Calculated properties

[r²SCAN] AgCdO4Sb (I-4): directionally averaged hole effective mass (harmonic mean) = 2.495 m0
[r²SCAN] GaN5Sc2Y2 (Immm): directionally averaged hole effective mass (harmonic mean) = 0.413 m0
[PBEsol] Ag3Se4V (P-43m): directionally averaged hole effective mass (harmonic mean) = 0.566 m0, Hill shear modulus = 9.96 GPa, Young's modulus (Voigt–Reuss–Hill average) = 26.48 GPa, C11 = 48.41 GPa, C12 = 14.68 GPa
[BEEF-vdW] AuNaS2 (P4/mbm): directionally averaged hole effective mass (harmonic mean) = 1.044 m0, C11 = 35.02 GPa, C12 = 29.17 GPa, C13 = 12.02 GPa, C33 = 114.5 GPa
[PBEsol] Li2SSe2Si (Cc) (remark: doubtful): directionally averaged hole effective mass (harmonic mean) = 1.772 m0
[HSE06] Mg2N2OSSc2 (I4/mmm): directionally averaged hole effective mass (harmonic mean) = 0.377 m0, Hill shear modulus = 111.5 GPa, Young's modulus (Voigt–Reuss–Hill average) = 270.1 GPa, max. Γ phonon freq. (computed cell) = 572.3 cm-1, ν (Hill average) = 0.211, speed of sound (longitudinal, polycrystalline) = 9.164 km/s
[PBEsol] GaInS2SeTeZn (P1): directionally averaged hole effective mass (harmonic mean) = 0.284 m0, Hill shear modulus = 21.02 GPa, Young's modulus (Voigt–Reuss–Hill average) = 53.37 GPa, max. Γ phonon freq. (computed cell) = 324.8 cm-1, energy of mixing ΔE_mix (reference states: ZnInGaSe3Te and ZnInGaS3Te, both in space group P1) = 1.783 meV per atom, ν (Hill average) = 0.270
[PBEsol] Ba2Hf3S8 (C2/m) (remark: doubtful): directionally averaged hole effective mass (harmonic mean) = 1.435 m0
[LDA] AuInLiSc (F-43m): directionally averaged hole effective mass (harmonic mean) = 0.386 m0
[PBEsol] AlCOY (R-3m): directionally averaged hole effective mass (harmonic mean) = 0.401 m0, Hill shear modulus = 108.4 GPa, Young's modulus (Voigt–Reuss–Hill average) = 266.1 GPa, C11 = 311.6 GPa, C12 = 76.89 GPa
[PBEsol] ordered Rb0.25K0.5Na0.25I (P2/m): directionally averaged hole effective mass (harmonic mean) = 0.946 m0, Hill shear modulus = 6.27 GPa, Young's modulus (Voigt–Reuss–Hill average) = 16.18 GPa, ν (Hill average) = 0.289, speed of sound (longitudinal, polycrystalline) = 2.481 km/s
[vdW-DF2] Rb2Ra2O3 (C2/m) (remark: doubtful): directionally averaged hole effective mass (harmonic mean) = 2.408 m0
[LAK] ordered Ge0.75Si0.25 (P-4m2): directionally averaged hole effective mass (harmonic mean) = 0.136 m0
[r²SCAN] Br6NaRbTe (P312) (remark: doubtful): directionally averaged hole effective mass (harmonic mean) = 5.518 m0
[r2SCAN+D4] HIOTh (R-3m): directionally averaged hole effective mass (harmonic mean) = 1.147 m0
[rVV10] InSSb3Se2Te3 (Cm) (remark: doubtful): directionally averaged hole effective mass (harmonic mean) = 0.349 m0
[LDA] CaPbSr2Te4 (P2/m) (remark: doubtful): directionally averaged hole effective mass (harmonic mean) = 0.632 m0
[r²SCAN] Sb2TlO4F (C2/m): directionally averaged hole effective mass (harmonic mean) = 0.845 m0
[r²SCAN] ordered AuGa0.5Al0.5O2 (Pnnm) (remark: doubtful: two programs disagree under PBEsol): directionally averaged hole effective mass (harmonic mean) = 0.893 m0
[mTASK] ordered CaCd0.5Zn0.5Te2 (I-4): directionally averaged hole effective mass (harmonic mean) = 1.209 m0
[r²SCAN] CaGeTe2 (R-3m): directionally averaged hole effective mass (harmonic mean) = 0.627 m0
[PBEsol] ordered Rb2PdAs1.5P0.5 (Pm) (remark: doubtful): directionally averaged hole effective mass (harmonic mean) = 0.602 m0
[PBEsol] ordered Cs0.75Rb0.25PbBr3 (Pm): directionally averaged hole effective mass (harmonic mean) = 1.413 m0, Hill shear modulus = 7.20 GPa, Young's modulus (Voigt–Reuss–Hill average) = 18.66 GPa, max. Γ phonon freq. (computed cell) = 146.5 cm-1, energy of mixing ΔE_mix (reference states: CsPbBr3 and RbPbBr3, both in space group Pnma) = 0.053 meV per atom, ν (Hill average) = 0.297
[HSE06] Mg3O8SiZn3 (C2/m) (remark: doubtful): directionally averaged hole effective mass (harmonic mean) = 0.851 m0